Computed values

At the DFT (r2SCAN) level, a neutral Au vacancy in AuCu (Pmma) (32-atom cell) shows a density of states within about 0.4 eV of the Fermi level of 0.279 states/eV per atom.
At the DD-RSH-CAM level, BaCoSe₂O₈ (R-3) shows a calculated widest gap near the Fermi level of 6.616 eV, a calculated gap between filled and empty levels of 6.616 eV and a largest spin moment on one atom of 2.811 μB.